MgGe2O5 in P-1 was studied in r²SCAN, where its largest phonon frequency in the Brillouin zone equals 881 cm⁻¹, its frequency of the highest longitudinal optical (LO) mode at the Γ point equals 873 cm⁻¹, its phonon band center equals 426 cm⁻¹, its Debye temperature from the mean phonon frequency equals 817 K, its max. phononic bandgap width equals 0 cm⁻¹ and its ZPVE equals 79.2 meV atom⁻¹. RbMoBr$_{6}$ in C2/c was studied in r2SCAN+U+rVV10 (remark: may be too low, without LO-TO splitting), where its largest phonon frequency in the Brillouin zone equals 262 cm⁻¹. Heusler Ni$_{2}$MnAl was studied in r²SCAN, where its largest phonon frequency in the Brillouin zone equals 336 cm⁻¹, its phonon band center equals 222 cm⁻¹, its Debye temperature from the mean phonon frequency equals 426 K, its max. phononic bandgap width equals 43 cm⁻¹, its ZPVE equals 41.3 meV atom⁻¹ and its gravimetric heat capacity at constant volume (298 K) equals 0.452 J g⁻¹ K⁻¹. Within r²SCAN, SrAgScS$_{3}$ in P2$_{1}$/m is found to have a largest phonon frequency in the Brillouin zone of 346 cm⁻¹, a frequency of the highest longitudinal optical (LO) mode at the Γ point of 346 cm⁻¹, a phonon band center of 177 cm⁻¹, a Debye temperature from the mean phonon frequency of 339 K, a max. phononic bandgap width of 0 cm⁻¹ and a ZPVE of 32.9 meV atom⁻¹. Within r²SCAN, LiSiB$_{6}$ in Cmce is found to have a largest phonon frequency in the Brillouin zone of 991 cm⁻¹, a phonon band center of 610 cm⁻¹, a Debye temperature from the mean phonon frequency of 1170 K, a max. phononic bandgap width of 0 cm⁻¹, a ZPVE of 113.4 meV atom⁻¹ and a gravimetric heat capacity at constant volume (298 K) of 1.05 J g⁻¹ K⁻¹. Ba$_{3}$AlSb$_{3}$ in Cmce was studied in r2SCAN+rVV10, where its largest phonon frequency in the Brillouin zone equals 294 cm⁻¹, its frequency of the highest longitudinal optical (LO) mode at the Γ point equals 294 cm⁻¹, its phonon band center equals 109 cm⁻¹, its Debye temperature from the mean phonon frequency equals 210 K, its max. phononic bandgap width equals 111 cm⁻¹ and its ZPVE equals 20.3 meV atom⁻¹. HgGeS in Pmmn was studied in r2SCAN+rVV10 (remark: has imaginary modes; may be too low, without LO-TO splitting), where its largest phonon frequency in the Brillouin zone equals 327 cm⁻¹. Within r²SCAN, CrP$_{4}$ in C2/c (remark: may be too low, without LO-TO splitting) is found to have a largest phonon frequency in the Brillouin zone of 519 cm⁻¹. Within r²SCAN, BaAsF5 in Pbcm is found to have a largest phonon frequency in the Brillouin zone of 597 cm⁻¹, a frequency of the highest longitudinal optical (LO) mode at the Γ point of 597 cm⁻¹, a phonon band center of 228 cm⁻¹, a Debye temperature from the mean phonon frequency of 437 K, a max. phononic bandgap width of 86 cm⁻¹ and a ZPVE of 42.3 meV atom⁻¹. Within r²SCAN, RuSi in C2/m is found to have a largest phonon frequency in the Brillouin zone of 425 cm⁻¹, a phonon band center of 245 cm⁻¹, a Debye temperature from the mean phonon frequency of 469 K, a max. phononic bandgap width of 0 cm⁻¹, a ZPVE of 45.5 meV atom⁻¹ and a gravimetric heat capacity at constant volume (298 K) of 0.341 J g⁻¹ K⁻¹. Within r²SCAN, K$_{5}$ScO$_{4}$ in Pmmn is found to have a largest phonon frequency in the Brillouin zone of 580 cm⁻¹, a frequency of the highest longitudinal optical (LO) mode at the Γ point of 580 cm⁻¹, a phonon band center of 224 cm⁻¹, a Debye temperature from the mean phonon frequency of 430 K, a max. phononic bandgap width of 120 cm⁻¹ and a ZPVE of 41.6 meV atom⁻¹. SbSe in P$\bar{3}$m1 was studied in r2SCAN+rVV10 (remark: may be too low, without LO-TO splitting), where its largest phonon frequency in the Brillouin zone equals 203 cm⁻¹.